Calculated properties

CuPS3 (#148)
functional: hybrid DFT (HSE06)
maximum absolute local magnetic moment on Cu (atomic-sphere integration): 0.50 μ_B
maximum absolute local magnetic moment on S (atomic-sphere integration): 0.19 μ_B

BaAgBe2Cl8 (#148)
functional: hybrid DFT (HSE06)
maximum absolute local magnetic moment on Ag (atomic-sphere integration): 0.41 μ_B

Ba3BiHf2O9 (#164)
functional: hybrid DFT (HSE06)
maximum absolute local magnetic moment on Bi (atomic-sphere integration): 0.15 μ_B
maximum absolute local magnetic moment on O (atomic-sphere integration): 0.12 μ_B

Co3S8 (#148)
functional: hybrid DFT (HSE06)
maximum absolute local magnetic moment on Co (atomic-sphere integration): 0.91 μ_B